DFT results

At the DFT (r2SCAN) level, a H–Sr defect pair (Hᵢ–Sr_{Hf}) in ordered Hf₀.₅Zr₀.₅O₂ (Pc) (polar orthorhombic, layer-by-layer Hf/Zr ordering on (001), defect charge -3) (remark: such values missed their lab check) shows an initial-state O 1s binding-energy shift from the perfect crystal (one atom 2.0 Å from the defect's centre) of -0.62 eV, an initial-state O 1s binding-energy shift from the perfect crystal (one atom 2.2 Å from the defect's centre) of -0.78 eV, an initial-state O 1s binding-energy shift from the perfect crystal (one atom 2.5 Å from the defect's centre, the lower in value of 2 sorts there) of -0.78 eV, an initial-state O 1s binding-energy shift from the perfect crystal (one atom 2.5 Å from the defect's centre, the higher in value of 2 sorts there) of -0.18 eV, an initial-state O 1s binding-energy shift from the perfect crystal (one atom 2.9 Å from the defect's centre) of -0.79 eV and an initial-state O 1s binding-energy shift from the perfect crystal (one atom 3.1 Å from the defect's centre) of -0.27 eV.

According to DFT (r2SCAN), a Ta–N defect pair (Ta_{Zr}–N_{O}) in monoclinic ZrO₂ (charge state 0, at the O site coordinated by 4 Zr at 2.15–2.27 Å) (remark: such values missed their lab check) has an initial-state O 1s binding-energy shift from the perfect crystal (mean over 2 atoms 3.4 Å from the defect's centre) of -0.03 eV, an initial-state O 1s binding-energy shift from the perfect crystal (one atom 3.5 Å from the defect's centre) of -0.01 eV, an initial-state O 1s binding-energy shift from the perfect crystal (one atom 3.7 Å from the defect's centre) of -0.01 eV and an initial-state O 1s binding-energy shift from the perfect crystal (one atom 4.7 Å from the defect's centre) of -0.11 eV.

At the DFT (r2SCAN) level, Ba on Hf's site next to S on O's site in monoclinic HfO2 (P21/c) (charge 0, on the O site with 3 Hf at 2.04 to 2.14 Å) (remark: such values missed their lab check) shows an initial-state O 1s binding-energy shift from the perfect crystal (one atom 2.5 Å from the defect's centre) of -0.27 eV, an initial-state O 1s binding-energy shift from the perfect crystal (one atom 2.6 Å from the defect's centre) of -0.58 eV, an initial-state O 1s binding-energy shift from the perfect crystal (mean over 2 atoms 2.8 Å from the defect's centre) of -0.53 eV, an initial-state O 1s binding-energy shift from the perfect crystal (one atom 2.9 Å from the defect's centre) of 2.37 eV, an initial-state O 1s binding-energy shift from the perfect crystal (one atom 3.1 Å from the defect's centre) of 0.21 eV and an initial-state O 1s binding-energy shift from the perfect crystal (one atom 3.2 Å from the defect's centre, the lower in value of 2 sorts there) of 0.05 eV.